Computed values

orthorhombic Cu3MnSe2S2 in Cmm2; HSE; formation enthalpy -0.32 eV per atom